Calculated properties

Fe2 Ge2 Sm1 [I4/mmm, tetragonal], (001) slab / r²SCAN / γ_surf: 1.58 J m-2